Computed values

β-Ga<sub>2</sub>O<sub>3</sub> (space group C2/m) doped with 6.3×10²⁰ cm⁻³ Nb substituting for 1.67% of the Ga (ordered array of neutral impurities, 6 nearest-neighbor O, pure host's r2SCAN lattice, local symmetry C<sub>s</sub>, spin-orbit coupling neglected) was studied in r2SCAN (remark: not checked against measurements; dopant states pin the Fermi level, so the carrier count is an estimate), where its mean energy of the second-lowest majority-spin Nb d level in the conduction band above the valence band edge equals 3.91 eV, its lower band edge of the next-to-lowest majority-spin Nb d level inside the conduction band, above E<sub>V</sub> equals 3.80 eV, its top of the second-lowest majority-spin Nb d level in the conduction band above the valence band edge equals 3.99 eV, its occupation of the second-lowest majority-spin Nb d level in the CB equals 2 % and its percentage of the second-lowest majority-spin Nb d level in the conduction band residing on the Nb atom equals 77 %.